VSn2PtS7Te (Cm); LAK (remark: doubtful: it includes the strain energy of another functional's geometry); energy relative to the composition-weighted average of Sn3PtS7Te and V3PtS7Te in their R3m forms: 31.54 meV atom⁻¹